Simulation summary

[PBEsol] MnTi3Zr2Sc2P4 [Cmm2]: DOS within ~0.4 eV of EF = 0.585 states/eV per atom, spin polarization P close to the Fermi level = 4.53 %, max. atomic spin moment ms = 0.949 Bohr magnetons, alloy formation enthalpy from the Pmm2 parent compounds Sc2Zr3Ti3P4 and Sc2Ti3Mn3P4 = -23.96 meV atom⁻¹
[HSE06] Y8Ge5Te [I-4], nickel-on-germanium substitution (site 1 of 2), 1 out of 10: DOS within ~0.4 eV of EF = 0.490 states/eV per atom
[r²SCAN+SOC] ZnAu2Pt [P4/mmm]: DOS within ~0.4 eV of EF = 0.185 states/eV per atom
[optB88-vdW] CaTi2O4 [Cmcm], Re substituting for Ti, 1 in 12: DOS within ~0.4 eV of EF = 0.419 states/eV per atom
[HSEsol] WTaSi [Pnma], neutral vacancy on the tungsten sublattice, periodic cell with 24 atoms: DOS within ~0.4 eV of EF = 0.383 states/eV per atom
[r²SCAN+D3(BJ)] In2Y4O [I4/mmm]: DOS within ~0.4 eV of EF = 0.475 states/eV per atom
[PBEsol] TbB12 [Fm-3m]: DOS within ~0.4 eV of EF = 0.384 states/eV per atom, max. atomic spin moment ms = 5.897 Bohr magnetons
[TM] Zn4Ir8TiZrHf2 [Imm2]: DOS within ~0.4 eV of EF = 0.357 states/eV per atom